DFT results

Compound	Symmetry	Case	Theory	Computed minimum vertical band gap [eV]
Y2Sc3N5	Immm	(010) surface, 9.3 Å film	DFT-r2SCAN	0.519
SiGe₂N₄(010) surface	P2₁/m, #11	thickness t = 7.6 Å	DFT-PBEsol	0.943